DFT results

## Mg1 Pd6 Ta1 (P4/mmm)
EAM (force field) results
C11: 127.5 GPa
C12: 137.7 GPa
C13: 125.7 GPa
C33: 143.5 GPa
C44: 49.71 GPa

## Cl2 Li1 Rb1 (P4/nmm)
PET-OMat-S (machine-learned potential) results
remark: doubtful: the cell is unstable against strain in DFT
C11: 22.54 GPa
C12: 30.62 GPa
C13: 5.41 GPa
C33: 33.77 GPa
C44: 5.67 GPa

## Ga1 H12 N1 Sn3 (R3m)
rVV10 results
remark: doubtful: the cell is unstable against strain in DFT
C11: 12.04 GPa
C12: 9.06 GPa
C13: 7.10 GPa
C33: 18.58 GPa
C44: 2.68 GPa

## As2 Ir2 Sr1 (I4/mmm)
SevenNet-0 (machine-learned potential) results
C11: 137.5 GPa
C12: 79.66 GPa
C13: 41.94 GPa
C33: 56.69 GPa
C44: -0.39 GPa

## Al4 Ga1 N2 Sb3 (I-4m2)
DFT (PBEsol) results
remark: doubtful: the cell is unstable against strain in DFT
C11: 28.82 GPa
C12: 131.7 GPa
C13: 89.11 GPa
C33: 84.34 GPa
C44: 21.07 GPa

## LaAuZnP2 (P3m1)
HSE06 hybrid DFT results
remark: doubtful: the cell is unstable against strain in DFT
C11: 165.7 GPa
C12: 49.42 GPa
C13: 47.07 GPa
C33: 153.6 GPa
C44: -4.43 GPa

## ScLaInSn (F-43m)
PET-OMat-S (machine-learned potential) results
remark: doubtful: the cell is unstable against strain in DFT
C11: 47.06 GPa
C12: 57.37 GPa
C44: 20.52 GPa

## Al2 Au1 Zr2 (P4/mbm)
EAM (force field) results
C11: 53.61 GPa
C12: 146.0 GPa
C13: 97.54 GPa
C33: 107.5 GPa
C44: 28.40 GPa